Task: estimate the HSE06-D3(BJ)//r2SCAN+rVV10 result for the ligand transfer F* + BBr3 → Br* + BFBr2, which hands Br to a top Ga atom (originally bonded to 5 F) on GaF3(01-12) at its fivefold site (2.01 nm² cell) (remark: not checked against measurements).
Answer: energy of the most strongly bound state found (relative to the separated reactants) -2.33 eV and reaction energy (from the most strongly bound state found to the separated products) 1.27 eV

Task: estimate the r2SCAN+rVV10 result for SF6 on an otherwise clean Cu(100) surface (coverage 0.99 per nm², intact) (remark: at best metastable, as a reacted form is lower in r2SCAN+rVV10).
Answer: net Bader charge on the adsorbate -0.06 e and work function change on adsorption -0.15 eV

Task: estimate the DD-RSH-CAM result for Rh on Dy's site in bixbyite Dy2O3 (on the 8a site with 6 O neighbours at a mean 2.28 Å).
Answer: emission width at 300 K (electron capture at charge +1) 0.66 eV

Q: What does rev-vdW-DF2 give for the reaction Ru(cymene)(chd)* → Ru(cyclo[CH2CHCHCHCHCH])(cymene)* + H* on Ru(0001) precovered with 7.5 O per nm² (1.59 nm² cell, chd: 1,3-cyclohexadiene, cymene: p-cymene)?
A: The C-H distance in the transition state (breaking bond) is 1.67 Å, the magnitude of the transition state's imaginary frequency (rigid slab) is 796 cm-1, the net Bader charge on the adsorbate in the transition state is 0.41 e and the zero-point correction to the forward barrier is -0.23 eV.

Q: What does dielectric-dependent range-separated hybrid r2SCAN give for platinum adatom on a free-standing trigonal-prismatic (2H) MoSe2 monolayer (remark: a charge is only barely stable; such values missed their lab check)?
A: The transition level above valence band (+1/0) is 0.11 eV, the transition level below conduction band (+1/0) is 2.32 eV and the transition level relative to the vacuum level (+1/0) is -5.87 eV.

Task: estimate the r2SCAN result for an O atom (bonded to 4 Zn; 3.38 Å from the defect) at an O vacancy with one H 3.4 Å away (charge -1; as H on metal; the missing O was bonded to 4 Zn; the metals nearest to the vacant site are In at 1.8 Å, Zn at 1.9 Å, Zn at 1.9 Å, Zn at 2.7 Å and Zn at 3.1 Å) in amorphous indium-zinc oxide (1:3 In:Zn) (remark: not checked against measurements; a learned potential made the glass; it may ionize in a larger cell; metals trap two of the electrons, and in HSE06 such forms are almost never as stable as charge +1; without the cell's charged background, about 0.2 eV higher per unit of positive charge; with the core hole its sign may differ).
Answer: initial-state O 1s binding-energy shift (relative to its element's mean in the defect-free film) -0.21 eV and initial-state O 1s binding-energy shift (relative to the same atom without the defect) -0.45 eV

Q: What does r2SCAN+rVV10 give for an MFM capacitor of tetragonal (P4mm) PbZr0.5Ti0.5O3 (001) with its TiC(001) top and bottom electrodes shorted (16 cation planes thick, ending in (Zr,Ti)O2 below and PbO above, ordered alloy, rock-salt TiC strained to fit the film, abrupt single-domain model, polarized toward the top interface, at the interface that the polarization points away from) (remark: not checked against measurements; the electrode is strained by up to 7.7%)?
A: The distance from the film's outermost cations to the electrode's first plane is 2.46 Å, the buckling of the electrode's first plane is 0.26 Å, the Bader charge of the nearer half of the electrode is 1.85 e/nm², the mean Bader charge of the film's outermost O is -1.27 e and the greatest height of the film's O beyond its outermost cations is 0.37 Å.

Q: What does PBEsol give for Pt(i) in zircon-type HfSiO4 (in the lowest form on its migration path) (remark: not checked against measurements)?
A: The lowest principal value of the elastic dipole (positive if it expands the crystal) (charge 0) is 10.5 eV, the middle principal value of the elastic dipole (positive if it expands the crystal) (charge 0) is 16.2 eV and the highest principal value of the elastic dipole (positive if it expands the crystal) (charge 0) is 20.3 eV.